{"compound": "wurtzite gallium(III) nitride", "system": "substitutional Cd impurity at the Ga site next to a substitutional F impurity at the N site (Cd_{Ga}–F_{N}), charge 0, spin 1/2, about C1 symmetry, nucleus: N with 3 Ga at 1.89 to 1.91 Å and 1 Cd at 2.16 Å, 3.82 Å from the atom with the most spin", "method": "DD-PBE0 on HSE06 geometries", "remark": "this charge is never the stable one", "isotropic ¹⁴N hyperfine coupling a [MHz]": 12.5, "axial ¹⁴N hyperfine coupling b (A∥ = a + 2b) [MHz]": 1.74, "quadrupole coupling eQVzz/h of ¹⁴N [MHz]": -0.81, "net spin on the atom (in its Voronoi cell) [electrons]": 0.036}
{"compound": "one W_N substitutional defect at 2.1 Å depth under the TiN(100) surface", "system": "W moves off-site on relaxation", "method": "BEEF-vdW on rescaled rev-vdW-DF2 geometries", "remark": "the same calculation in rev-vdW-DF2 missed its lab check on pure metals; run without spin, though it may be magnetic; metastable, as a structure with a displaced host atom lies over 1 eV lower", "substitution energy (W taken from solid W, N returned to gaseous NH3 minus 3/2 H2) [eV]": 10.98, "segregation energy (from the like site 4.3 Å deep, negative if this site is favored) [eV]": 0.36}
{"compound": "aluminium arsenide", "space_group": "#216", "system": "[210] tensile deformation with full transverse and shear relaxation", "method": "r²SCAN", "strain energy (at 1% tensile strain) [meV/atom]": 0.7, "strain energy (at 2.5% tensile strain) [meV/atom]": 4.5, "strain energy (at 5% tensile strain) [meV/atom]": 17.8, "strain energy (at 7.5% tensile strain) [meV/atom]": 39.2, "strain energy (at 10% tensile strain) [meV/atom]": 68.0, "strain energy (at 12.5% tensile strain) [meV/atom]": 103.4}
{"compound": "clean Co(0001)", "system": "C atom (bonded to 2 H and 2 C; one of 2 alike) of intact adsorbed butanal, at a coverage of 1.19/nm²", "method": "RPBE ΔSCF on r²SCAN+rVV10 geometries", "remark": "its lab check passed, but had no case like this; the hole is probably overscreened in this small cell; a charge-transfer final state, so the main line may lie higher", "core-level C 1s binding energy (from the Fermi level, calibrated to one measured line) [eV]": 285.03}
{"compound": "ditungsten nitride", "space_group": "#141", "method": "RPBE on rescaled r²SCAN geometries", "remark": "not checked against measurements", "bulk ballistic conductance per area at 300 K (along [100]) [×10¹⁵ S/m²]": 0.883}
{"compound": "a-GeSe2", "system": "one NH3 molecule, at the bottleneck in one periodic cell, closest contact 2.62 Å between H of the gas and Se of the glass, opening centred 2.15 Å from the nearest atom of the undisturbed structure", "method": "r²SCAN+rVV10", "remark": "not checked against measurements; a learned potential made the glass; one of the path's saddles is unconfirmed, so the barrier may be too low; a lower path may be missing", "barrier to permeation (highest point of the easiest path through the glass, relative to the free gas) [eV]": 0.25, "barrier to diffusion (highest point of the easiest path through the glass, relative to the lowest site) [eV]": 1.34, "zero-point correction to the barrier to permeation [eV]": 0.06}
{"compound": "Si3H8 adsorbed on the Cp-precovered, Co/Si-terminated CoSi(100) surface (1.9 Cp/nm²)", "system": "A = 1.56 nm²", "method": "rev-vdW-DF2", "remark": "this method missed its lab check on clean surfaces; an adsorbate has partly split; an adsorbed state may be short-lived; it may split as it lands", "adsorption energy (negative if bound) [eV]": -3.12}
{"compound": "CH3CH2O adsorbed on Rh(111) precovered with 9.9 F per nm²", "system": "1.01 nm² cell", "method": "optB88-vdW//rev-vdW-DF2", "remark": "the same calculation in rev-vdW-DF2 missed its lab check on clean surfaces", "formation energy (against CH4(g), H2O(g) and H2(g)) [eV]": 0.98, "change in adsorption energy from the clean surface (positive if weaker) [eV]": -0.12}
{"compound": "solid In2(C4H11OSi)2(CH2SiMe3)4 (C4H11OSi has SMILES C[Si](C)(C)C[O-], CH2SiMe3 has SMILES C[Si](C)(C)[CH2-])", "system": "molecular crystal, SG P-1, 2 f.u./primitive cell, hypothetical packing modeled on the Ga analog", "method": "rev-vdW-DF2", "remark": "this method missed its lab check on differences between like compounds; melting and decomposition are ignored; this method overstates metal-organics' vapor pressures, on average over tenfold; a very soft mode may overstate the entropy and pressure; this functional's sublimation energies depend on the pseudopotentials", "log10 of the vapor pressure in Pa (25 °C)": -8.1, "log10 of the vapor pressure in Pa (125 °C)": -0.7, "log10 of the vapor pressure in Pa (175 °C)": 1.7, "log10 of the vapor pressure in Pa (225 °C)": 3.6, "sublimation temperature at a vapor pressure of 1 Torr [K]": 459}
{"compound": "the reaction HI* → H* + I* on Ir(111) precovered with 5.8 I per nm²", "system": "1.03 nm² cell", "method": "harmonic transition-state theory on r²SCAN+rVV10//rev-vdW-DF2", "remark": "the same calculation in rev-vdW-DF2 missed its lab check on clean surfaces' barriers; any barrier to entering the layer is left out", "log10 of the reaction probability per collision from the gas (300 °C, if the layer doesn't block it)": 0.0}
{"compound": "gas-phase dissociation GeEtCl3 → GeEtCl2 + Cl", "method": "CCSD(T)//ωB97X-D3(BJ)", "remark": "not checked against measurements", "bond dissociation energy at 0 K [eV]": 4.05}
{"compound": "single cobalt adatom on Ta(110) whose surface layer is a quarter Ag", "method": "r²SCAN+rVV10", "remark": "functionals disagree on its spin; the added element's arrangement is assumed", "energy change on exchange with a surface atom [eV]": -1.375}
{"compound": "gas-phase dissociative ionization e⁻ + Sn(dmae)2 → Sn(dmae)⁺ + dmae + 2 e⁻", "system": "dmae: 2-dimethylaminoethoxo", "method": "B2GP-PLYP-D3(BJ)//ωB97X-D3(BJ)", "remark": "not checked against measurements", "thermochemical threshold energy at 0 K [eV]": 9.52}
{"compound": "aqueous cleavage of the Si-H bond of Si(OSiH3)2(SiH3)-H (a cluster model of silicon's native oxide) by acid hydrolysis with H3O⁺", "system": "direct reaction in 1 M etchant without forming an adduct, 3 extra explicit solvent waters", "method": "ωB97M-V/SMD//B3LYP-D4", "remark": "this method missed its lab check; the change with temperature is unreliable; probably too high, as the hydronium must stay beside the bond", "Gibbs energy barrier at 80 °C (largest rise from the reactants or any minimum reached first) [kJ/mol]": 133.5, "log10 of the Eyring rate per bond in s⁻¹ (80 °C, 1 mol/L of etchant)": -6.9, "Gibbs energy barrier at 160 °C (largest rise from the reactants or any minimum reached first) [kJ/mol]": 149.1, "log10 of the Eyring rate per bond in s⁻¹ (160 °C, 1 mol/L of etchant)": -5.0}
{"compound": "H3PO4-mediated Ge–O bond scission in the GeO2 model cluster Ge(OH)3-OGe(OH)3 in water", "system": "2 additional explicit water molecules, 1 M etchant, associative mechanism", "method": "r²SCAN-D4/SMD//B3LYP-D4", "remark": "this method missed its lab check", "Gibbs energy of the reactant complex relative to the separated reactants (25 °C) [kJ/mol]": -8.6, "Gibbs energy of the first transition state relative to the separated reactants (Ge-O forms, 25 °C) [kJ/mol]": 16.9, "Gibbs energy of the first intermediate relative to the separated reactants (adduct, 25 °C) [kJ/mol]": 3.9, "Gibbs energy of the second transition state relative to the separated reactants (H transfer, 25 °C) [kJ/mol]": 17.4, "Gibbs energy of the second intermediate relative to the separated reactants (adduct, 25 °C) [kJ/mol]": 13.7, "Gibbs energy of the third transition state relative to the separated reactants (Ge-O breaks, 25 °C) [kJ/mol]": 19.9}
{"compound": "wurtzite aluminium nitride", "space_group": "#186", "system": "substitutional C impurity at the N site (C_{N}), uncharged, spin magnetic moment 1 μB", "method": "PBEsol (partly with r²SCAN force constants) + T-matrix", "remark": "not checked against measurements; leaves out scattering by the defect's spin or reorientation; from a small supercell, whose images affect the defect strongly; rough, as a distortion around the defect is nearly unstable; the force constants are rough; sensitive to a small gap between the defect's levels", "lowest resonant phonon-scattering frequency (sharp or broad, from the scattering phase shifts) [THz]": 1.5}
{"compound": "a-GeS2", "system": "reaction S-S + H2O → S-OH + H-S of one molecule with one S-S bond, at one typical 2.05 Å bond, attacked S bonded to 1 S and 1 Ge, leaving S bonded to 1 S and 1 Ge at 101° to the bond", "method": "rev-vdW-DF2 on r²SCAN+rVV10 geometries", "remark": "barely checked against measurements; a learned potential made the glass; probably about 0.2 eV too low, to judge by coupled cluster on molecules; the highest of 2 saddles", "transition-state energy (relative to the free gas and the empty glass) [eV]": 2.22, "activation barrier (from the molecule's lowest state beside the bond) [eV]": 2.53}
{"compound": "a-GaZnO (Ga:Zn = 1:5)", "system": "Zn atom (with a share of the trapped electrons; neighbours O at 2.02, 2.03 and 2.24 Å; nearest metal Zn at 2.45 Å; 3.75 Å from the defect) at interstitial H (charge -1; as a hydroxyl; nearest metals Ga at 2.4 Å, Zn at 2.6 Å, Zn at 2.7 Å, Zn at 2.8 Å and Zn at 2.8 Å)", "method": "r²SCAN", "remark": "a learned potential made the glass; metals trap two of the electrons, and in HSE06 such forms are almost never as stable as charge +1; includes a lasting rearrangement of the glass", "gain of s electrons in the atom's sphere (relative to the same atom without the defect)": 0.09}
{"compound": "a free-standing (001) film of 6 cation layers cut from polar orthorhombic (Pca21) HfO2", "system": "polar axis c, 1×2 cell, with 2 × (OH⁻ added on the positive face and H⁺ added on the negative face), doped with 1 Be for Hf and 1 O vacancy per 52 Å² cell, dopants in the middle layers", "method": "r²SCAN+rVV10", "remark": "not checked against measurements; includes a rearrangement of a face", "solution energy (taking up wurtzite BeO and giving off monoclinic HfO2) [eV per Be]": 1.503}
{"compound": "sapphire (aluminium oxide)", "system": "substitutional Hf impurity at the Al site next to a substitutional N impurity at the O site (Hf_{Al}–N_{O}), charge +1, spin 1/2, about C1 symmetry, nucleus: O with 4 Al at 1.86 to 1.98 Å, 2.66 Å from the atom with the most spin", "method": "DD-PBE0 on HSE06 geometries", "isotropic ¹⁷O hyperfine coupling a [MHz]": -3.75, "axial ¹⁷O hyperfine coupling b (A∥ = a + 2b) [MHz]": -3.30, "quadrupole coupling eQVzz/h of ¹⁷O [MHz]": 2.54, "net spin on the atom (in its Voronoi cell) [electrons]": 0.016}
{"compound": "P-4m2 phase of Si3Ge with thallium substituted for 3.12% of its germanium atoms (3.8×10²⁰ dopants per cm³)", "system": "ordered alloy, neutral dopants in a periodic supercell, undoped r2SCAN lattice parameters, without SOC", "method": "r²SCAN", "remark": "the same calculation in HSE06 missed its lab check", "computed change in the band gap on doping (between the host-like band edges) [eV]": -0.143}
{"compound": "amorphous 2:3:1 indium-gallium-zinc oxide", "system": "O atom (neighbours Ga at 1.81 Å (which has 4 O), In at 2.11 Å (5 O), In at 2.18 Å (5 O)), defect-free quenched configuration #7, spectral broadening 1 eV, measured ZnO peak used as the energy calibration standard", "method": "r²SCAN with a full core hole", "remark": "such values missed their lab check; a learned potential made the glass", "onset of the O K-edge absorption (where the cross-section reaches 0.25 Mb) [eV]": 532.02, "centroid of the O K-edge absorption (over 528 to 548 eV) [eV]": 538.55, "peak energy of the O K-edge absorption (1st of 3 peaks) [eV]": 533.5, "peak energy of the O K-edge absorption (2nd of 3 peaks) [eV]": 537.4, "peak energy of the O K-edge absorption (3rd of 3 peaks) [eV]": 543.6}
{"compound": "A-type lanthanum(III) oxide", "system": "substitutional Ge impurity at the La site next to a H interstitial (Ge_{La}–H_{i}), charge +1, spin 1/2, about Cs symmetry, nucleus: La with 7 O at 2.33 to 2.75 Å and 1 H at 2.88 Å, 4.03 Å from the atom with the most spin, mean of 2 alike", "method": "DD-PBE0 on HSE06 geometries", "remark": "this charge is never the stable one; the isotropic part lacks core polarization", "isotropic ¹³⁹La hyperfine coupling a [MHz]": 14.2, "axial ¹³⁹La hyperfine coupling b (A∥ = a + 2b) [MHz]": 1.41}
{"compound": "(100)-oriented orthorhombic Hf0.5Zr0.5O2 on amorphous Al2O3", "system": "O atom (bonded to 2 Al at 1.84 to 2.14 Å, 1 Hf at 2.22 Å and 1 Zr at 2.32 Å; 2.2 Å from the defect's centre; 0.1 Å into the amorphous Al2O3 from the interface) at an O vacancy (charge +2; at the interface) in a stack", "method": "PBEsol ΔSCF on HSE06 geometries", "remark": "atoms' shifts narrowly missed their lab check; one small model of the interface; the alloy is an ordered stand-in; includes this model's interface dipole", "core-level O 1s binding-energy shift (relative to the mean line inside the orthorhombic Hf0.5Zr0.5O2 without the defect) [eV]": 0.88, "initial-state part of the O 1s shift (relative to the mean line inside the orthorhombic Hf0.5Zr0.5O2 without the defect) [eV]": 0.58, "final-state (screening) part of the O 1s shift (relative to the mean line inside the orthorhombic Hf0.5Zr0.5O2 without the defect) [eV]": 0.30}
{"compound": "amorphous In-Ga-Zn oxide (In:Ga:Zn = 3:1:2)", "system": "O atom (of a hydroxyl; neighbours In at 2.25 Å (which has 5 O), In at 2.27 Å (5 O), In at 2.51 Å (7 O); H at 0.979 Å; 0.98 Å from the defect) at interstitial H (charge +1; as a hydroxyl; nearest metals Zn at 2.5 Å, In at 2.5 Å, In at 2.8 Å, In at 2.9 Å and Ga at 2.9 Å)", "method": "LAK on r²SCAN geometries", "remark": "such values missed their lab check; a learned potential made the glass", "quadrupole coupling C_Q of ¹⁷O [MHz]": -5.70, "field-gradient asymmetry η": 0.24}
{"compound": "aqueous Sn-O scission with H2O2 as the etching species (no O-O cleavage, SnF3-OSn(OH)3 cluster for SnO2)", "system": "1 M etchant, 3 more waters treated explicitly, bond from the metal to the incoming group forms first", "method": "PBE0-D3(BJ)/SMD//B3LYP-D4", "remark": "this method missed its lab check; includes the metal's uptake of water; the metal may hold too few waters; forms with a further bridge, which can be much lower, were left out", "Gibbs energy of the product complex relative to the separated reactants (25 °C) [kJ/mol]": -110.4}
{"compound": "HfO2:(Y,H) in the polar Pca2₁ phase, 3.12% cation-site Y and 1.56% anion-site H", "system": "zero external stress, single Hf31YO63H SQS cell, lowest-lying free (unconstrained) switching path found, 32-f.u. cell", "method": "HSE06 on r²SCAN+rVV10 geometries", "remark": "not checked against measurements", "switching barrier [meV per formula unit]": 71.4}
{"compound": "post-reactive complex for HfH3(CH3O) + SiH4 → HfH4 + SiH3OCH3 (ligand exchange, gas phase)", "system": "2S+1 = 1", "method": "ωB97X-D3(BJ)", "Si-O distance (bond that the reaction forms) [Å]": 1.74, "Si-O Mayer bond order (bond that the reaction forms)": 0.73}
{"compound": "Si(100)-(2×1) with a monolayer of hydrogen (one H on every dimerized Si)", "system": "reaction Si-H* + GeBr4 → Si-GeBr3* + HBr (ligand exchange on a hydrogen-ended surface), simulation cell of area 1.18 nm²", "method": "r²SCAN+rVV10", "change in the cell's outward dipole (at the transition state, from the surface before the step) [e Å]": -0.21, "Hirshfeld charge of the reacting Si atom (at the transition state) [e]": 0.09, "Hirshfeld charge of the reacting H atom (at the transition state) [e]": -0.04, "Hirshfeld charge of the reacting Ge atom (at the transition state) [e]": 0.31, "Hirshfeld charge of the reacting Br atom (at the transition state) [e]": -0.21, "change in the cell's outward dipole (after the step, with any gaseous product gone, from the surface before the step) [e Å]": -0.38}
{"compound": "m-hafnium dioxide", "system": "substitutional S impurity at the O site next to a F interstitial (S_{O}–F_{i}), charge 0, spin 1/2, on the O site with 3 Hf at a mean 2.08 Å, about C1 symmetry, nucleus: O with 3 Hf at 2.06 to 2.12 Å, 2.48 Å from the atom with the most spin", "method": "HSE06", "remark": "this charge is never the stable one", "net p spin on the atom (in its PAW sphere) [electrons]": 0.085}
{"compound": "O vacancy near the interface in HfO2/SiO2/Si(001)", "system": "within amorphous SiO2, 1.7 Å from interface 3 (second SiO2/HfO2 boundary), 2 Si neighbours at the site", "method": "TASK", "remark": "one site in one model; one charge is only metastable; the same calculation in HSE06 missed its lab check", "transition level above valence band of Si (+1/0) [eV]": -1.19}
{"compound": "H_i in a-In-Al-Zn-O (In:Al:Zn = 3:1:2)", "method": "HSE06 (relaxed in HSE06)", "remark": "a learned potential made the glass; not checked against measurements", "standard deviation over sites of the lowest single-hop barrier (charge +1, the proton moves to another O) [eV]": 0.31}